{"formula": "lithium manganese aluminum arsenide LiMnAlAs2", "sg": "P-4m2", "case": "double counting: following, kelvin: 600", "xc": "PBEsol+DMFT at 600 K, paramagnetic", "DMFT bandgap Eg in the PM phase [eV]": 1.0, "largest screened local moment along one axis from paramagnetic DMFT [μ_B]": 4.5, "largest DMFT instantaneous local moment m_inst along the spin quantisation axis [μ_B]": 4.59}
{"formula": "Al2VO4(PO4)", "sg": "C2", "xc": "r2SCAN+U", "bulk modulus [GPa]": 8}